We ran rVV10 on monoclinic Te4VW (space group Cm, #8) and found that its formation energy is -0.11 eV/atom.
When monoclinic RhTi5 (space group C2/m, #12) is calculated with MACE-MPA-0 (machine-learned potential), the formation energy is -0.29 eV/atom.
When Pd2AuIn (space group P4/mmm) is calculated with PBEsol, the formation energy is -0.46 eV/atom.
We ran r2SCAN on MoTlO4 (space group Cmmm) and found that its formation energy is -1.52 eV/atom.